Simulation summary

| compound | symmetry | functional | ΔE(P$\bar{3}$m1 − this structure) [eV atom⁻¹] |
|---|---|---|---|
| α-Nb$_2$C | Pnma | rev-vdW-DF2 | 0.016 |